Simulation summary

PdCu₂Zn [P4/mmm, tetragonal] | DFT (r2SCAN) (remark: metallic, and in good metals electrons carry most of the heat) | bulk over shear modulus: 2.45 | longitudinal sound speed: 5.04 km/s | transverse sound speed: 2.59 km/s | mean sound speed: 2.90 km/s | Debye temperature: 370 K | minimum lattice thermal conductivity: 1.0 W/(m K)
Re2Sb4O13 [P-1] | r2SCAN+rVV10 | electron effective mass: 4.40 electron masses
Rb₂Al₂P₂O [C2/m, monoclinic] | r2SCAN shifted to the HSE06 gap | refractive index at 589 nm (at 19° from a): 2.14 | refractive index at 589 nm (at 11° from c): 2.41 | refractive index at 589 nm (along b): 2.53
Mg4Sn2Bi [P21/m] | DFT (r2SCAN) | colour CIELAB (L*): 84 | colour CIELAB (a*): 0.00 | colour CIELAB (b*): 0.00 | colour CIELAB (C*): 1
YRhIn [P6̄2m, hexagonal] | DFT (r2SCAN) | computed band gap: 0.00 eV
RbCd(CO₃)F [P6̄c2, hexagonal] | DFT (r2SCAN) | bulk modulus: 49 GPa
Ba₆AsP₂ [C2/m, monoclinic] | r2SCAN+rVV10 (remark: metallic, and in good metals electrons carry most of the heat) | bulk over shear modulus: 1.91 | longitudinal sound speed: 2.53 km/s | transverse sound speed: 1.40 km/s | mean sound speed: 1.56 km/s | Debye temperature: 127 K | minimum lattice thermal conductivity: 0.22 W/(m K)
Ca₄ZrTi₃Si₄O₂₀ [P1̄, triclinic] | DFT (r2SCAN) | mean Bader charge (Ca): 1.64 e | mean Bader charge (Zr): 2.74 e | mean Bader charge (Ti): 2.40 e | mean Bader charge (Si): 3.31 e | mean Bader charge (O): -1.49 e
LaCoPdP₂ [P4/nmm, tetragonal] | hybrid DFT (HSE06) | computed band gap: 0.00 eV
MgAg₅Ga₂ [I4/mmm, tetragonal] | DFT (r2SCAN) | states at the Fermi level per eV per atom of its element (Ag 4d): 0.055 | states at the Fermi level per eV per atom of its element (Ga 4s): 0.13 | states at the Fermi level per eV per atom of its element (Ga 4p): 0.57
FrUI₆ [C2, monoclinic] | r2SCAN+U | energy above hull: 53 meV/atom | density: 4.59 g/cm³
Y₃Zr₃NiTe₂ [P6̄2m, hexagonal] | DFT (r2SCAN) | reflectance (450 nm): 43 % | reflectance (550 nm): 41 % | reflectance (633 nm): 51 % | reflectance (650 nm): 51 %
V₂CoGa [P4/mmm, tetragonal] | DFT (r2SCAN) | permittivity at 633 nm (ε1): 0.47 | permittivity at 633 nm (ε2): 26
Ca₂MgGe₂ [P4/mbm, tetragonal] | DFT (r2SCAN) | magnetic moment: 0.08 μB per atom
NiN₂Se₂ [C2/m, monoclinic] | r2SCAN+rVV10 | elastic constant (C11): 95.3 GPa | elastic constant (C12): 27.1 GPa | elastic constant (C13): 5.8 GPa | elastic constant (C22): 93.9 GPa | elastic constant (C23): 4.5 GPa | elastic constant (C33): 14.4 GPa
VMo6 [R-3m] | DFT (r2SCAN) | shear modulus: 118 GPa | Young's modulus: 308 GPa | Poisson ratio: 0.30 | density: 9.72 g/cm³ | hydrostatic bulk modulus: 263 GPa | universal anisotropy index: 0.33
Nb₂RhTe₄ [C2/m, monoclinic] | DFT (r2SCAN) | plasma frequency: 2.39 eV | rms Fermi velocity: 3.46 ×10⁵ m/s | resistivity times mean free path: 31.0 ×10⁻¹⁶ Ω m² | lowest plasma frequency: 2.31 eV | highest plasma frequency: 2.49 eV | resistivity times mean free path along best axis: 26.5 ×10⁻¹⁶ Ω m²
Sr₈Au₂N [C2/m, monoclinic] | r2SCAN+rVV10 | volume: 38.9 Å³ per atom
Ag₃TiBr₂F₆ [C2/m, monoclinic] | DFT (r2SCAN) | electrons per atom (filled shells, F 2p): 5.6 | band centre from the Fermi level (filled shells, F 2p): -3.85 eV
BaCuFeCmO5 [P4mm] | r2SCAN+U | nearest neighbours (Fe–O): 1.85 Å | nearest neighbours (Cu–O): 1.96 Å | nearest neighbours (Cm–O): 2.45 Å | nearest neighbours (Ba–O): 2.78 Å
CrRhTiO₆ [P4₂nm, tetragonal] | r2SCAN+U (remark: metallic, and in good metals electrons carry most of the heat) | bulk over shear modulus: 2.31 | longitudinal sound speed: 8.31 km/s | transverse sound speed: 4.35 km/s | mean sound speed: 4.87 km/s | Debye temperature: 669 K | minimum lattice thermal conductivity: 2.0 W/(m K)
YAcGeO₅ [C2/c, monoclinic] | r2SCAN shifted to the HSE06 gap | refractive index at 589 nm (at 3° from a): 1.83 | refractive index at 589 nm (nearly perpendicular to the ab plane): 1.87 | refractive index at 589 nm (along b): 1.91
BaCaSnSb₂ [Cmc2₁, orthorhombic] | r2SCAN+rVV10 | energy above hull: 62 meV/atom | cohesive energy: 3.58 eV/atom | density: 5.13 g/cm³ | formation energy with spin-orbit coupling: -0.883 eV/atom
Sc₄ZrCo [C2/m, monoclinic] | DFT (r2SCAN) | site moments (Zr): -0.43 μB | site moments (Co): 1.24 μB